Computed values

When a Na-for-In substitution in InAl₇N₈ (Cm, no. 8) (an ordered alloy) is calculated with HSE06 (remark: this charge state isn't settled), the distance from the Na atom to its nearest neighbour, N (charge +1) is 2.17 Å, the displacement of the Na atom from the lattice site (charge +1) is 0.09 Å, the distance from the Na atom to its nearest neighbour, N (charge 0) is 2.14 Å and the displacement of the Na atom from the lattice site (charge 0) is 0.07 Å.